Calculated properties

According to DFT (PBEsol), orthorhombic Si3CGe2(100) surface [Imm2] (film thickness 3.6 Å) has an average nearest-neighbor distance of 1.989 Å, a film thickness (nucleus to nucleus) of 2.867 Å and a minimum interatomic distance of 1.801 Å.